{"formula": "MAB phase Mn2AlB2", "case": "(111) facet", "xc": "r²SCAN", "surface energy γ [J m-2]": 2.1}
{"formula": "MnAl3", "sg": "P4_2/mnm", "case": "(110) facet", "xc": "r²SCAN", "surface energy γ [J m-2]": 1.6}
{"formula": "NaPF6", "sg": "Fm-3m", "case": "(110) facet", "xc": "r²SCAN", "surface energy γ [J m-2]": 0.2}
{"formula": "V2GeN", "sg": "P63/mmc", "case": "(20-21) surface", "xc": "r²SCAN", "surface energy γ [J m-2]": 1.6}
{"formula": "Li2CaSiO4", "sg": "I-42m", "case": "(001) facet", "xc": "r2SCAN+rVV10", "remark": "may be polar", "surface energy γ [J m-2]": 2.4}
{"formula": "rhombohedral BaTiO3", "sg": "R3m", "case": "(11-20) surface", "xc": "r²SCAN", "surface energy γ [J m-2]": 1.2}
{"formula": "Nb4GaC2", "sg": "Cmcm", "case": "(130) facet", "xc": "r²SCAN", "surface energy γ [J m-2]": 2.1}
{"formula": "Ba3Sc2O6", "sg": "I4/mmm", "case": "(001) facet", "xc": "r²SCAN", "surface energy γ [J m-2]": 0.6}
{"formula": "Ti2V3C4", "sg": "C2/m", "case": "(40-1) facet", "xc": "r²SCAN", "surface energy γ [J m-2]": 2.1}
{"formula": "Sr3Al2P4", "sg": "C2/c", "case": "(201) surface", "xc": "r²SCAN", "surface energy γ [J m-2]": 0.7}
{"formula": "α-Si3N4", "sg": "P31c", "case": "(21-30) surface", "xc": "r2SCAN+rVV10", "remark": "may be polar", "surface energy γ [J m-2]": 3.2, "measured": "Si3N4 (phase not stated): mean surface energy = 1.8 J/m² (clean powder surface)"}
{"formula": "Cs2(N3)Cl", "sg": "P4/mbm", "case": "(001) surface", "xc": "r2SCAN+rVV10", "surface energy γ [J m-2]": 0.3}
{"formula": "Sm2FeGe4", "sg": "Amm2", "case": "(001) facet", "xc": "GGA-PBEsol", "surface energy γ [J m-2]": 1.1}
{"formula": "Fe5Co6Ge", "sg": "Immm", "case": "(100) surface", "xc": "r²SCAN", "surface energy γ [J m-2]": 2.5}
{"formula": "CaNi4As2", "sg": "P4_2/mnm", "case": "(221) facet, nonmagnetic calculation", "xc": "r²SCAN", "surface energy γ [J m-2]": 1.3}
{"formula": "defect chalcopyrite HgIn2Se4", "case": "(102) facet", "xc": "r2SCAN+rVV10", "surface energy γ [J m-2]": 0.6}
{"formula": "BaSn3S4", "sg": "Pm", "case": "(110) surface", "xc": "r2SCAN+rVV10", "surface energy γ [J m-2]": 0.5}
{"formula": "NaZn2GaSe4", "sg": "I-4", "case": "(103) surface", "xc": "r2SCAN+rVV10", "surface energy γ [J m-2]": 0.5}
{"formula": "ordered CdTe0.25Se0.75", "sg": "Pmm2", "case": "(001) facet", "xc": "r2SCAN+rVV10", "surface energy γ [J m-2]": 0.5}
{"formula": "Pb8Te", "sg": "I4/mmm", "case": "(310) surface", "xc": "r²SCAN", "surface energy γ [J m-2]": 0.2}
{"formula": "Li3CaGa2", "sg": "C2/m", "case": "(001) surface", "xc": "r²SCAN", "surface energy γ [J m-2]": 0.6}
{"formula": "Zr2Ir", "sg": "I4/mcm", "case": "(112) facet", "xc": "r²SCAN", "surface energy γ [J m-2]": 2.0}
{"formula": "Au2ZnGa2", "sg": "P-3m1", "case": "(0001) surface", "xc": "r²SCAN", "surface energy γ [J m-2]": 0.6}
{"formula": "K2CuAs", "sg": "Cmcm", "case": "(100) facet", "xc": "r2SCAN+rVV10", "surface energy γ [J m-2]": 0.4}
{"formula": "Ni3Sn4", "sg": "C2/m", "case": "(201) facet, nonmagnetic calculation", "xc": "GGA-PBEsol", "surface energy γ [J m-2]": 1.2}
{"formula": "Ag6CrF12", "sg": "R-3", "case": "(11-20) facet", "xc": "r²SCAN", "surface energy γ [J m-2]": 0.3}
{"formula": "Ti6GeN", "sg": "R-3m", "case": "(0001) facet", "xc": "r²SCAN", "surface energy γ [J m-2]": 2.2}
{"formula": "ordered Mg0.4Cd0.2Zn0.4Te", "sg": "I-4m2", "case": "(001) facet", "xc": "r2SCAN+rVV10", "surface energy γ [J m-2]": 0.5}
{"formula": "NiAs-type MnAs", "case": "(20-21) facet", "xc": "r²SCAN", "surface energy γ [J m-2]": 1.2}
{"formula": "FeCo4", "sg": "I4/m", "case": "(121) facet", "xc": "r²SCAN", "surface energy γ [J m-2]": 2.5}
{"formula": "La4IrO7", "sg": "C2/m", "case": "(100) surface", "xc": "r²SCAN", "surface energy γ [J m-2]": 1.0}
{"formula": "L12-ordered CoPt3", "case": "(221) facet", "xc": "r²SCAN", "surface energy γ [J m-2]": 2.0}